Calculated properties

compound  space group  case  theory  remark  isotropic ⁷⁷Se hyperfine coupling a [MHz]  axial ⁷⁷Se hyperfine coupling b (A∥ = a + 2b) [MHz]
InGaZnO4  P2/m  Se on O's site, Ga and Zn ordered in rows, charge +1, spin 1/2, on the O site with 2 Ga and 2 Zn at a mean 2.03 Å, about Cs symmetry, nucleus: Se with 2 Ga at 2.33 Å and 2 Zn at 2.35 to 2.51 Å, part of the defect and with the most spin  r²SCAN on HSE06 geometries  this charge is never the stable one; the isotropic part lacks core polarization; in a test radical the isotropic part was over 25% off the all-electron value  127  297
wurtzite ZnO  P63mc  Se on O's site, charge +1, spin 1/2, about C1 symmetry, nucleus: Se with 4 Zn at 2.38 to 2.49 Å, part of the defect and with the most spin  PBEsol on HSE06 geometries  the isotropic part lacks core polarization; in a test radical the isotropic part was over 25% off the all-electron value  -2.15  138